Calculated properties

ωB97M-V//r²SCAN+rVV10 gives the reaction O-SiH2(NEt2)* + N2O → O-SiH(NEt2)(OH)* + N2 (oxidant's insertion; following O-H* + SiH2(NEt2)2 → O-SiH2(NEt2)* + HNEt2; the grafted Si is bonded to one O of the surface) on α-cristobalite SiO2(101) with 4.9 single silanols per nm² (1.63 nm² cell) (remark: not checked against measurements) an adsorption energy before reaction (negative if bound) of -0.27 eV, a reaction energy (from the separated reactants to the separated products) of -4.62 eV, a reaction energy (from the separated reactants to the separated products, at the best site found) of -4.87 eV, a reaction energy (from the separated reactants to the adsorbed products, before desorption) of -4.81 eV and a desorption energy of the gaseous product of 0.19 eV.

rev-vdW-DF2//r²SCAN+rVV10 gives the reaction SiH2Cl2(g) → SiHCl2* + H* (dissociative adsorption) at neighbouring atoms of two dimers in one row (bare Si and bare Si) on otherwise H-terminated Si(001)-(2×1) (A = 2.36 nm² per surface cell) (remark: not checked against measurements) an adsorption energy before reaction (negative if bound) of -0.47 eV and a reaction energy (from the separated reactants to the product) of -2.57 eV.

r²SCAN+rVV10 predicts that the reaction Ge2H6(g) → GeH3* + GeH3* (dissociative adsorption) at the two atoms of one dimer (bare Si and bare Si) on otherwise hydrogen-covered Si0.5Ge0.5(001)-(2×1) surface, epitaxially strained to the Si lattice parameter (−2.0%) (A = 2.36 nm² per surface cell) (remark: not checked against measurements; one random arrangement of the alloy) has an adsorption energy before reaction (negative if bound) of -0.51 eV and a reaction energy (from the separated reactants to the product) of -2.63 eV.

rev-vdW-DF2//r²SCAN+rVV10 gives the reaction O-H* + WF6 → O-WF5* + HF (first ligand exchange) on hydroxylated monoclinic HfO2(001), with 7.6 bridging OH per nm² (in-plane supercell area of 1.06 nm²) (remark: not checked against measurements) an adsorption energy before reaction (negative if bound) of -1.17 eV and a reaction energy (from the separated reactants to the separated products, at the best site found) of -1.03 eV.

HSE06-D3(BJ)//r²SCAN+rVV10 with a ωB97M-V cluster correction predicts that the reaction Si4H10(g) → Si2H5* + Si2H5* (dissociative adsorption) at the two atoms of one dimer (bare Ge and bare Ge) on otherwise H-terminated Ge(001)-(2×1) (A = 2.56 nm² per surface cell) (remark: not checked against measurements) has an adsorption energy before reaction (negative if bound) of -0.84 eV and a reaction energy (from the separated reactants to the product) of -2.61 eV.

r²SCAN+rVV10 predicts that the etch step CH3F(g) → CH3 (on 1 N) + F (on 1 Si) (CH3F breaking its C-F bond) on pristine β-Si3N4(0001) (simulation cell of 1.50 nm²) (remark: not checked against measurements; the surface is metastable, as it has a lower form) has an adsorption energy before reaction (negative if bound) of -1.23 eV and a reaction energy (from the separated reactants to the product) of -4.51 eV.